Within DFT (r2SCAN), rhombohedral Sc₂CF₂ in R-3m is found to have a ρ_calc of 3.45 g/cm^3, an E_compound − E_competing phases of 13 meV per atom and an atomization energy per atom of 6.17 eV/atom.